Simulation summary

According to HSE06 ΔSCF on r²SCAN+rVV10 geometries, a C atom (in C4H8O; bonded to H, O and C, and to C of the surface) of reacted butanal (turned into C5H11O (with CH3 from the slab, on Si)) on amorphous SiO₂ surface with Si-CH₃ species at an areal density of 4.1 nm⁻² (0.69 nm⁻² coverage) (remark: its lab check passed, but had no case like this; one small patch, and a learned potential made the glass; other products may be lower) has an EB(C 1s) (adsorbate-free surface E_vac = 0, calibrated to one experimental line) of 291.10 eV.

According to PBEsol ΔSCF on r²SCAN+rVV10 geometries, a surface Zn atom (bonded to 4 O; 1.9 Å below the adsorbate-free surface's top heavy atom) beside reacted SiCl4 (split into Cl3Si (on O) and Cl (on Ga)) on amorphous InGaZnO₄ bearing 6.9 OH groups per square nanometer (0.86 nm⁻² coverage) (remark: its lab check passed, but had no case like this; one small patch, and a learned potential made the glass; the surface is metastable, as it has a lower form; other products may be lower) has a Zn 2p3/2 binding energy shift relative to the substrate peak of 0.26 eV.

At the harmonic transition-state theory on RPBE//rev-vdW-DF2 level, the reaction MoO(EtCp)* → MoO* + (EtCp)* on Mo(110) (remark: the saddle has no imaginary mode on a rigid slab) shows a log10 kf(200 °C) in s⁻¹ of 1.4, a log10 kf(300 °C) in s⁻¹ of 3.3, a log10 kf(400 °C) in s⁻¹ of 4.6 and a log10 of the backward rate constant in site⁻¹ s⁻¹ at 300 °C and unit coverages of 7.0.

According to B2GP-PLYP-D3(BJ)//ωB97X-D3(BJ), the gas-phase dissociative electron attachment e⁻ + RuCp(dmpd) → Ru(dmpd) + Cp⁻ (dmpd: 2,4-dimethylpentadienyl) (remark: not checked against measurements) has an Eth (thermochemical, 0 K) of 3.90 eV.

According to r²SCAN+rVV10, the etch step (*Ge)(*GeH)(*Si)Si(OH) + H2O(g) → (*GeH)(*Si)Si(OH)2 + *GeH (H2O breaking the Si-Ge back bond) on Si0.5Ge0.5(100), with OH on each dimer's Si and H on its Ge, on alternate sides of the row (at the Si that starts bonded to O at 1.66, Si at 2.36, Ge at 2.39 and Ge at 2.47 Å, whose 2.39 Å bond breaks, 1.22 nm² cell) (remark: one random arrangement of the alloy) has a ΔZPE‡ (relative to the adsorbed state) of -0.04 eV, a zero-point energy difference, transition state minus isolated reactants of 0.07 eV, a zero-point energy term in the adsorption energy of the pre-reaction complex of 0.11 eV and a ΔE_ZPE for forming the product from the separated reactants of 0.04 eV.

At the transition-state theory on rev-vdW-DF2//r²SCAN+rVV10 level, bis(cyclopentadienyl)dihydridomolybdenum adsorbed on a full inhibitor layer of butanethiol (bound by BuSH → C4H9S* + ½ H2; 5.6 per nm²) on clean TiN(100) surface (surface cell area 1.78 nm², p = 10 Pa) (remark: not checked against measurements; the reference layer relaxed to a lower form; with estimated vibrations) shows a log10 of the fractional coverage of physisorbed or chemisorbed intact molecules in equilibrium with the gas at 250 °C, not counting reactions of -10.6.

According to HSE06, wurtzite Al₀.₇₅Sc₀.₂₅N doped with Hf (18.8% of cation sites), charge-compensated by cation vacancies (6.25% of cation sites) (zero external stress, random alloy modelled by one Al₂₄Sc₁₂Hf₉N₄₈ SQS) has a static dielectric constant in the c-plane, strain-clamped of 10.19 and a static dielectric constant along c at fixed strain of 29.99.

At the ωB97X-D3(BJ) level, gaseous In(OiPr) (name: isopropoxoindium) shows a Hirshfeld charge on In of 0.35 e and a Hirshfeld (stockholder) charge of the isopropoxy moiety of -0.36 e.